Simulation summary

Calculations on V2CrMnSi (R3m) (temperature: 300) with DFT (r2SCAN) yield a four-phonon (4ph) share of scattering among the phonons responsible for heat transport at 300 K from the Peierls–Boltzmann equation in r2SCAN of 7.0 % and a mean free path above which phonons carry half of the heat at 300 K (Boltzmann transport, r²SCAN) of 76.9 nm.